Formula & Case & Functional & Isotropic ¹⁴N hyperfine coupling a [MHz] & Axial ¹⁴N hyperfine coupling b (A∥ = a + 2b) [MHz] & Quadrupole coupling eQVzz/h of ¹⁴N [MHz] & Net spin on the atom (in its Voronoi cell) [electrons] \\
\hline
wurtzite AlN & missing nitrogen atom complexed with hafnium on the aluminum site, charge +1, spin 1/2, about Cs symmetry, nucleus: N with 4 Al at 1.87 to 1.90 Å, 3.61 Å from the atom with the most spin, mean of 2 alike & DD-PBE0 on HSE06 geometries & 17.0 & 2.87 & -0.14 & 0.060 \\